Computed values

PtSi (space group Pnma), unsupported (010) film with a thickness of 1.08 nm, made, 6 atomic layers, 300 K, current along [100], by projection on atomic spheres / DFT-r2SCAN / share of the ballistic conductance (layer 1 from the top, Pt/Si): 19.9 % / share of the ballistic conductance (layer 2 from the top, Pt/Si): 16.1 % / share of the ballistic conductance (layer 3 from the top, Pt/Si): 14.0 %
NiAl (space group Pm-3m), crystal surface cut parallel to the (5 -1 1) plane, unreconstructed, vicinal to Al-ended (100), second lowest-energy edge termination in PBEsol at midway chemical potentials, whose least coordinated atom is Al with 6 neighbours, stoichiometric / RPBE on rescaled PBEsol geometries (remark: not checked against measurements) / work function: 3.90 eV
the reaction CHNH2* → CHNH* + H* on Mo/Si-terminated tetragonal MoSi2(110) / harmonic transition-state theory on RPBE//rev-vdW-DF2 / log10 of the forward rate constant in s⁻¹ (200 °C): 2.8 / log10 of the forward rate constant in s⁻¹ (300 °C): 4.6 / log10 of the forward rate constant in s⁻¹ (400 °C): 5.8 / log10 of the backward rate constant in s⁻¹ (300 °C, per site at unit coverages): -1.0
zinc blende GaAs, gallium–arsenic divacancy, charge -1, spin 1/2, about Cs symmetry, nucleus: As with 4 Ga at 2.45 to 2.46 Å, 6.21 Å from the atom with the most spin, mean of 2 alike / r2SCAN on HSE06 geometries (remark: this charge is never the stable one; the isotropic part lacks core polarization; in a test radical the isotropic part was over 25% off the all-electron value) / isotropic ⁷⁵As hyperfine coupling a: 30.9 MHz / axial ⁷⁵As hyperfine coupling b (A∥ = a + 2b): 4.88 MHz
gaseous OsMe4, name: tetramethylosmium / binary-encounter-Bethe (BEB) theory on Hartree-Fock orbitals with an ωB97M-V threshold (remark: not checked against measurements; Hartree-Fock's electronic state may differ from DFT's) / peak total electron-impact ionization cross section: 19.5 Å² / electron energy at the peak of the ionization cross section: 70 eV
free-standing Hf0.5Zr0.5O2 slab (parent phase: polar orthorhombic Pca21, orientation: (100), cation layers: 6), polar axis c, Hf and Zr in alternate planes, at +3% biaxial strain, bare / LDA on r2SCAN+rVV10 geometries (remark: not checked against measurements) / energy of the equally strained crystal that it was cut from relative to the bulk monoclinic (P21/c) phase without strain: 169.9 meV per cation
reaction Mo(PF3)(g) → Mo(g) + PF3(g) / B2GP-PLYP-D3(BJ)//ωB97X-D3(BJ) (remark: not checked against measurements; a ground state's spin is unsure) / bond dissociation energy at 0 K: 0.27 eV
clean W(110) surface, tetrakis(ethylmethylamido)hafnium adsorbed on a full inhibitor layer of 3-hexyne (bound by hexyne → C6H9* + ½ H2; 3.4 per nm²), 1.48 nm² cell, gas at 10 Pa / transition-state theory on r2SCAN+rVV10 (remark: not checked against measurements; with estimated vibrations) / log10 of the equilibrium fractional coverage by the intact molecule, ignoring reactions (250 °C): -9.3
gaseous MoCl2, name: molybdenum dichloride / ωB97X-D3(BJ) / harmonic wavenumber (mode 1 of 3 in ascending order): 74 cm-1 / harmonic wavenumber (mode 2 of 3 in ascending order): 383 cm-1 / harmonic wavenumber (mode 3 of 3 in ascending order): 429 cm-1
rearranged form of amorphous InGaZnO4 with OH, after replacing 5.2 OH per nm² by F, removal of one surface atom as InF3(g), 1.16 nm² cell / RPBE//r2SCAN+rVV10 (remark: not checked against measurements; an upper bound; one patch of a glass that a learned potential made) / removal energy (at the easiest site found, with any ligands taken from the surface): 3.28 eV
the reaction Al(CH3)3I* + TiI3* → Al(CH3)2I* + Ti(CH3)I3* on Al-terminated Al3Ti(110) / rev-vdW-DF2 (remark: this method puts whole depositions too far uphill; an adsorbate has partly split) / reaction energy (each species adsorbed separately): -0.48 eV
polar orthorhombic (Pca21) ZrO2 with Ce on 6.25% of the cation sites, (111) film at -3% biaxial strain, one quasi-random Zr30Ce2O64 cell / r2SCAN+rVV10 / volume per cation site: 33.27 Å³ / mean polar displacement of the anions from their fluorite sites: 0.287 Å / mean in-plane stress (positive if tensile): -12.4 GPa
amorphous In-Ga-Zn oxide (In:Ga:Zn = 1:1:4), O atom (of those within 4 Å) whose 1s level changes most at an O vacancy (charge 0) / LAK ΔSCF on r2SCAN geometries (remark: not checked against measurements; a learned potential made the glass; some sites may ionize in a larger cell; some sites include a lasting rearrangement of the glass) / core-level O 1s binding-energy shift (relative to its element's mean in the defect-free film, mean over 16 sites): -0.07 eV / core-level O 1s binding-energy shift (relative to its element's mean in the defect-free film, lowest of 16 sites): -0.62 eV / core-level O 1s binding-energy shift (relative to its element's mean in the defect-free film, highest of 16 sites): 0.43 eV / scatter (1σ) of the core-level O 1s binding-energy shift (over 16 sites): 0.33 eV / core-level O 1s binding-energy shift (relative to its element's mean in the defect-free film, mean over the 4 sites where it's bonded to 1 Ga and 3 Zn): 0.11 eV / core-level O 1s binding-energy shift (relative to its element's mean in the defect-free film, mean over the 4 sites where it's bonded to 4 Zn): -0.10 eV
reaction 3 Mo(PF3)6(g) + 4/3 SiH3Cl(g) → Mo3Si(s) + 1/3 SiCl4(g) + 18 PF3(g) + 2 H2(g) / r2SCAN+rVV10//rev-vdW-DF2 (remark: this method missed its lab check, putting depositions too far uphill) / electronic reaction energy: 11.51 eV / reaction free energy with each gas at 1 bar (200 °C): -2.11 eV / reaction free energy with each gas at 1 bar (300 °C): -4.66 eV / reaction free energy with each gas at 1 bar (400 °C): -7.17 eV
gas-phase dissociation Rh(dmae)⁺ → Rh + dmae⁺ (rearranged), dmae: 2-dimethylaminoethoxo / ωB97M-V//ωB97X-D3(BJ) (remark: not checked against measurements; a ground state's spin is unsure; an atom's spin-orbit lowering may be too small) / dissociation energy at 0 K: 1.96 eV
the gas-phase dissociative ionization e⁻ + Si(SiH3)2 → Si(SiH3) + SiH3⁺ + 2 e⁻ / B2GP-PLYP-D3(BJ)//ωB97X-D3(BJ) (remark: not checked against measurements) / thermochemical threshold energy at 0 K: 10.66 eV
a-InGaZnO (In:Ga:Zn = 2:1:1), In atom (bonded to 6 O at 2.08 to 2.64 Å), defect-free, quenched sample 4 / r2SCAN with semicore states (remark: such values missed their lab check, which had only other elements; a learned potential made the glass) / quadrupole coupling C_Q of ¹¹⁵In: -257 MHz
bare Ir(111), C atom (in C10H8Ru; bonded to 2 C and Ru, and to Ir of the surface; one of 2 alike) of reacted RuCp2 (split into C10H8Ru (on Ir) and 2 × H (on Ir)), coverage 0.98 per nm² / r2SCAN ΔSCF on r2SCAN+rVV10 geometries (remark: its lab check passed, but had no case like this; other products may be lower) / core-level C 1s binding energy (from the Fermi level, calibrated to one measured line): 284.28 eV
Li2Si (space group R-3m), r2SCAN structure / DFT-PBEsol / product ρλ of resistivity and mean free path (constant mean free path, along a): 17.6 ×10⁻¹⁶ Ω m² / product ρλ of resistivity and mean free path (constant mean free path, along c): 59.7 ×10⁻¹⁶ Ω m² / product ρλ of resistivity and mean free path (constant mean free path, from the conductivity's mean over directions): 23.0 ×10⁻¹⁶ Ω m²
β-ZrF4 (100) surface, ligand transfer F* + Al(CH3)3 → CH3* + AlF(CH3)2, which hands CH3 to a top Zr atom (originally bonded to 6 F), 1.54 nm² cell / r2SCAN+rVV10 / zero-point correction to the activation barrier (from the adsorbed state): -0.04 eV / zero-point correction to the transition-state energy (relative to the separated reactants): 0.07 eV / zero-point correction to the adsorption energy before reaction: 0.11 eV / zero-point correction to the reaction energy (from the separated reactants to the separated products): -0.01 eV
bare Cu(111), reaction HfCl4 → HfCl3* + Cl* at a full inhibitor layer of (dimethylamino)dimethyl(octyl)silane (bound by SiMe2(nOct)(NMe2) → SiC12H28N* + ½ H2; 1.3 per nm²), 1.48 nm² cell, gas at 10 Pa / transition-state theory on r2SCAN+rVV10 (remark: not checked against measurements; from a constrained structure, not a true saddle; the inhibitors move aside, over an unknown barrier; the product can fall back, so it assumes a further step that takes 1 s; the top may be a constrained point on the way into the layer; with estimated vibrations) / log10 of the net rate per site in s⁻¹, ignoring competing reactions (150 °C): -3.8 / log10 of the net rate per site in s⁻¹, ignoring competing reactions (250 °C): -4.4 / log10 of the net rate per site in s⁻¹, ignoring competing reactions (350 °C): -5.6
gas-phase dissociative ionization e⁻ + BCl2(acac) → BCl2⁺ + acac + 2 e⁻, acac: acetylacetonato / ωB97M-V//ωB97X-D3(BJ) (remark: not checked against measurements) / thermochemical threshold energy at 0 K: 13.04 eV
baddeleyite-type (P21/c) HfO2 with 1.56% of O sites left empty and no charge compensation of the vacancies, clamped to the polar phase's (001) plane at -2% biaxial strain, in its own lowest orientation, Hf32O63 cell / DFT-r2SCAN (remark: not checked against measurements) / energy relative to the polar Pca21 film: -46.8 meV per formula unit
short-circuited MoSi2(001)/Hf0.5Zr0.5O2(001)/MoSi2(001) capacitor with a ferroelectric Pca2_1 film and Si-terminated electrodes, 8 cation planes thick, ordered alloy, tetragonal MoSi2 strained to fit the film, abrupt single-domain model, polarization counted from cubic fluorite / LDA on r2SCAN+rVV10 geometries (remark: the same calculation in HSE06 missed its lab check) / electron barrier (interface that the polarization points away from): 1.23 eV / electron barrier (interface that the polarization points toward): 1.85 eV / hole barrier (interface that the polarization points away from): 2.78 eV / hole barrier (interface that the polarization points toward): 2.16 eV
Nb (space group Im-3m), freestanding nanowire (growth direction [110], diameter 0.83 nm), 14 atoms per repeat, 300 K, current along the wire / DFT-r2SCAN (remark: not checked against measurements; magnetic here, unlike the bulk, perhaps spuriously; functionals differ widely on its moments) / ballistic conductance: 5.30 G₀ / ballistic conductance per cross-sectional area: 0.752 ×10¹⁵ S/m² / ratio to the bulk's ballistic conductance per area: 0.407 / ratio to the bulk's conductivity (at the same constant relaxation time): 0.290 / share of the ballistic conductance in the majority spin channel: 46 %
amorphous In-Ga-Zn oxide (In:Ga:Zn = 1:3:6), Ga atom (neighbours O at 1.81, 1.84, 1.86 and 1.86 Å; nearest metal Zn at 2.89 Å), defect-free, quenched sample 1 / r2SCAN ΔSCF (remark: not checked against measurements; a learned potential made the glass) / core-level Ga 2p binding-energy shift (relative to its element's mean in the defect-free film): -0.35 eV
wz-AlN containing substitutional C and O at anion-site fractions of 4.17% and 4.17%, respectively, stress-free, Al48C2N44O2 cell / DFT-HSE06 (remark: the same calculation in r2SCAN+rVV10 missed its lab check) / optical permittivity perpendicular to c: 4.18 / optical permittivity along c: 4.37
wurtzite-type Al0.67Sc0.33N substituted with magnesium on 18.8% of the cation sites and compensating nitrogen vacancies on 6.25% of the nitrogen sites, stress-free, one quasi-random Al23Sc16Mg9N45 cell / r2SCAN+rVV10 / mean Born effective charge of N (perpendicular to c): -2.71 e / mean Born effective charge of N (along c): -2.87 e
freestanding HfO2 membrane with (110) faces and 8 cation layers, derived from the monoclinic P21/c polymorph, at -1.5% biaxial strain, bare / r2SCAN+rVV10 (remark: not checked against measurements) / surface energy (mean of both faces, relative to the equally strained crystal): 1.98 J/m² / energy relative to the bulk monoclinic (P21/c) phase without strain: 585.4 meV per cation / energy of the equally strained crystal that it was cut from relative to the bulk monoclinic (P21/c) phase without strain: 17.5 meV per cation / magnitude of the difference between its faces' vacuum levels: 0.00 eV
Rh (single atom) / free-standing pristine 1L 1H-NbS2, where it lands / rev-vdW-DF2 (remark: the same calculation in r2SCAN+rVV10 missed its lab check) / distance from the sheet's mid-plane: 2.12 Å
Si-I, substitutional Pt, charge -1, spin 1/2, about C1 symmetry / r2SCAN on HSE06 geometries (remark: not the lowest state that a search found; the ground state is unsure) / net spin on all the Pt atoms: 0.21 electrons / net spin on all the Si atoms: 0.79 electrons
a-SiO2 (4.1 OH/nm²), Si atom (in Cl4HOSi2; bonded to O, Cl and Si, and to O of the surface) of the adsorbed product of the step O-Si(SiCl3)Cl2* + H2O → O-Si(SiCl3)Cl(OH)* + HCl (earlier: Si2Cl6 binds at O-H and loses Cl as HCl; SiCl3 = trichlorosilyl), coverage 0.69 per nm² / r2SCAN on r2SCAN+rVV10 geometries (remark: one small patch, and a learned potential made the glass; the surface is metastable, as it has a lower form; the product may have lower forms) / Bader charge of Si (ground state): 2.61 e / Bader charge of Si (with the core hole, counting its charge): 1.95 e / adsorbate's gain of Bader electrons with the core hole (which overstates the charge transfer): 0.21